DFT results

crystal, system, method, remark, vertical level above valence band of Al0.25Ga0.75N (charge -1 to -2) [eV], relaxation energy after the vertical transition (charge -1 to -2) [eV], vertical level above valence band of Al0.25Ga0.75N (charge -2 to -1) [eV], relaxation energy after the vertical transition (charge -2 to -1) [eV], mass-weighted displacement ΔQ between the charge states (-1/-2) [amu^½ Å]
O_i near the SiO₂/Al₀.₂₅Ga₀.₇₅N interfaces (polar faces of Al₀.₂₅Ga₀.₇₅N), "0.4 Å into the amorphous SiO2 from interface 2, the N face, (000-1), of Al0.25Ga0.75N against SiO2, bonded to 1 N + 1 Si at charge +1, bonded to 1 Al + 1 Ga + 1 Si at charge -2", HSE06, one site in one model; a metastable level; not converged with the cell's size; this method missed its lab check; includes rebonding, 4.47, 1.88, 1.21, 1.39, 21.4